compound	symmetry	functional	K0 [GPa]
TiSi2O6	Pbcn, No. 60	r²SCAN	135
Ba2PtH4	I4/mmm, No. 139	r2SCAN+rVV10	39
SrSnTe2	P-3m1	r²SCAN	39
YAlSi	I4_1md, No. 109	r²SCAN	92
KHf4Ta2N9	C2/m, No. 12	r²SCAN	81
Ni2Te3	R-3c, No. 167	r²SCAN	83
ZnBe2SeS2	Cmc21	r2SCAN+rVV10	87
Hg2GeO4	Fddd, No. 70	r²SCAN	69